Sr5In3 (Fmmm), Ba substituting for Sr (8-fold site), 1 in 20
functional: r2SCAN+SOC
DOS within ~0.4 eV of EF: 0.977 states/eV per atom

In3GeO6 (Cmc21), neutral Ge antisite on the In site (5-fold site), 40-atom cell
functional: LAK
DOS within ~0.4 eV of EF: 0.081 states/eV per atom

Ti10PdSb5 (C2)
functional: hybrid DFT (HSE06)
DOS within ~0.4 eV of EF: 0.539 states/eV per atom

Mg14InBi (P-6m2), neutral vacancy on the Mg sublattice (next to 2 In and 10 Mg), 48-atom cell
functional: r2SCAN+SOC
remark: doubtful
DOS within ~0.4 eV of EF: 0.370 states/eV per atom

Ba2IrCuO6 (I4/m)
functional: optPBE-vdW
remark: not the ground state; doubtful: the run may have ended in a false, metastable or unconverged electronic or spin state
DOS within ~0.4 eV of EF: 0.879 states/eV per atom
largest local spin magnetic moment μ_spin: 0.001 μ_B

Sr2SnSb2 (P4/mbm), neutral Sb antisite on the Sn site, 30-atom cell
functional: DFT-PBEsol
DOS within ~0.4 eV of EF: 0.517 states/eV per atom

BaCaRh2Ge2 (P4mm), As dopant on a Ge site (site 2 of 2), 1 in 8
functional: AM05
remark: doubtful: the average over energy may be far from the value at the Fermi level itself, and can even change the other way
DOS within ~0.4 eV of EF: 0.529 states/eV per atom

HfTaSe2Te2 (P2/m)
functional: HSE06+D3(BJ)
DOS within ~0.4 eV of EF: 0.339 states/eV per atom